Formula & Symmetry & System & Method & Result \\
\hline
delafossite PdCoO2 & - & +0.75% uniaxial strain along [1-100] & LDA & density of electronic states g(E) within roughly 0.2 eV on either side of the Fermi level 0.169 states/eV per atom; mean Fermi velocity ⟨v_F⟩ 5.104 10⁵ m/s \\
tetragonal MgNiO2 & P4/mmm, tetragonal & - & BLYP & cell volume per atom 9.7 Å³/atom \\
MnSeF & P3m1 & - & r²SCAN+rVV10 & cell volume per atom 17.5 Å³/atom \\
MgHfAu2 & Fm-3m & - & HSE06 & theoretical bandgap energy 0.00 eV \\